formula  symmetry  system  method  remark  result  measured
Na3AsSe3  P213  -  DFT (PBE)  doubtful: it includes the strain energy of another functional's geometry  E_f -0.79 eV per atom  -
Heusler FeCo2Ge  -  (1 1 0) facet, 8.1 Å film  DFT (PBEsol)  -  calculated energy gap 0.00 eV  -
theta-Al2O3  C2/m, #12  (1 0 0) facet, 17.4 Å film  HSE06 hybrid DFT  -  calculated energy gap 5.94 eV  bulk Al2O3 (θ, C2/m): band gap 7.4 eV
BiSbScFeO6  R3, #146  -  DFT-LDA  -  average electron effective mass 2.94 m₀  -
SrTaNO2  Pmc21, #26  (0 1 0) facet, 17.2 Å film  DFT (PBE)  -  ionization energy 5.58 eV  -
SnPtS4  C2/m  sheet, 1 layer  HSE06@PBE  -  EA 4.62 eV  -
AlTaTe4  P2/m  -  PBE+D3(BJ)  -  mean interlayer distance 6.381 Å  -
In4Al4P4Sb3As  Cm, #8  -  DFT (PBEsol)  -  average volume per atom 26.4 Å^3/atom  -
RbSbF6  R-3, #148  (11-20) facet, 3.9 Å film  DFT-LDA  doubtful: it includes the strain energy of another functional's geometry  surface formation energy 0.18 J m⁻²  -
ZrCd2  Fd-3m  Au substituting for Cd, 1 in 16  DFT (PBE)  -  energy of substitution -0.47 eV  -
PdPtSbBi  P3m1  (11-20) surface, 4.2 Å film  BLYP  -  DOS near EF (about ±0.2 eV) 0.510 states/eV per atom  -
Ga5AlN6  P31m, #157  -  PBEsol+D3  -  calculated energy gap 2.11 eV  -
MoSSe  P-3m1, #164  2D sheet, 2 layers  HSE06@PBE  -  EA 4.24 eV  -
HfMoC  P3m1  (11-20) surface, 6.3 Å film  RPBE  -  vacuum work function 3.23 eV  -
Ga4Al2N3P3  P3m1, #156  neutral antisite Ga on the P sublattice (Ga_P) (site 2 of 3), 36-atom cell  DFT (PBEsol)  -  average outward breathing displacement of the defect's nearest neighbours 0.047 Å; largest displacement magnitude among host-lattice atoms 0.197 Å  -
VS2  P42/mnm, #136  (1 0 0) facet, 14.2 Å film  DFT (PBE)  -  vacuum work function 5.74 eV  -
rocksalt MnO  Fm-3m, #225  (1 1 0) facet, 7.9 Å film  DFT (PBE)  not the ground state  surface formation energy 1.08 J m⁻²  -
MoAl2  P4/mmm  neutral Al vacancy, under +0.75% of biaxial strain in the (001) plane, 48-atom cell  DFT (PBE)  -  DOS near EF (about ±0.4 eV) 0.516 states/eV per atom  -
SnGe  F-43m, #216  (1 1 0) facet, 8.8 Å film, hydrogen-capped  DFT-LDA  doubtful: it includes the strain energy of another functional's geometry  γ (relative to bulk and molecular H2) 0.288 J m⁻²  -
SnSiO4  I41/amd  (110) surface, 11.6 Å film  DFT (PBE)  -  ionization energy 7.89 eV  -
InGaSTe  Pmn21, #31  -  HSE06@PBE  -  calculated lowest direct bandgap 1.540 eV  -
Hf3ZrO8  I-42m, #121  neutral Zr self-interstitial (Zr_i), 24-atom cell  DFT (PBEsol)  -  largest displacement magnitude among host-lattice atoms 0.217 Å  -
ScAlN2  P3m1  neutral Al vacancy, 36-atom cell  DFT (PBEsol)  -  average outward breathing displacement of the defect's nearest neighbours 0.309 Å; largest displacement magnitude among host-lattice atoms 0.395 Å  -
Pt3Se2Te4  Cm, #8  neutral Te vacancy (V_Te) (site 3 of 4), 27-atom cell  r²SCAN+rVV10  doubtful: the average over energy may be far from the value at the Fermi level itself, and can even change the other way  DOS near EF (about ±0.4 eV) 0.346 states/eV per atom  -
wurtzite AlN  P63mc, #186  substitutional Ga impurity at the Al site (Ga_Al), 1 in 36  r²SCAN+D4  -  calculated largest spacing between adjacent energy levels near the Fermi level 4.856 eV; calculated occupied-unoccupied gap 4.856 eV  undoped AlN (P63mc): band gap 6.28 eV
CrN  I4/mmm, #139  neutral N vacancy (V_N), 32-atom cell, Cr-rich  DFT (PBE)  -  formation enthalpy 0.33 eV  -
InGaPAs  Pmm2, #25  substitutional C impurity at the P site (C_P), 1 in 8  r2SCAN meta-GGA  -  calculated occupied-unoccupied gap 0.000 eV  -
P  -  2D sheet, under +0.8% of biaxial strain in its plane  DFT (PBE)  -  EA 4.09 eV  -
RuGe  Pm-3m, #221  neutral antisite Ge on the Ru sublattice (Ge_Ru), 32-atom cell, Ru-rich  DFT-LDA  doubtful: it includes the strain energy of another functional's geometry  formation enthalpy 3.17 eV  -
YRu3B2  P6/mmm, #191  substitutional P impurity at the B site (P_B), 25% P  DFT (PBEsol)  -  DOS near EF (about ±0.4 eV) 0.543 states/eV per atom  -
GeSiO4  Cmmm  F substituting for O (next to 1 Ge and 2 Si), 1 in 16  SevenNet-0+D3(BJ) (machine-learned potential)  -  energy of substitution 0.81 eV  -
Fe2Ni3  R-3m, #166  (10-11) facet, 6.4 Å film  DFT (PBEsol)  -  mean NN distance 2.381 Å; height difference between the highest and lowest nuclei in the film 5.736 Å; minimum interatomic distance 2.360 Å  -